Computed values

Within RPBE ΔSCF on r2SCAN+rVV10 geometries, a surface Ir atom (bonded to 9 Ir, and to O of the adsorbate; 0.1 Å above the adsorbate-free surface's top heavy atom) beside the adsorbed product of the step AlMe2(OiPr) → AlMe(OiPr)* + Me* on clean Ir(111) (adsorbate coverage of 0.98 per nm²) (remark: its lab check passed, but had no case like this; the product may have lower forms) is found to have a BE(Ir 4f7/2) relative to the Fermi edge with single-line experimental calibration of 60.74 eV and an Ir 4f7/2 CLS relative to the substrate component of -0.07 eV.